Simulation summary

With r2SCAN+rVV10, we obtain for initially bare Nb(110), after adsorbing 19.6 N per nm² (0.92 nm² cell) (remark: from a provisional projection) an average back-bond ICOHP to Nb before surface modification (bonds that stay intact, surface Nb that receives 3 added N) of -1.99 eV and a final-state average ICOHP of the unbroken back bonds to Nb of surface Nb atoms having 3 added N neighbors of -1.15 eV.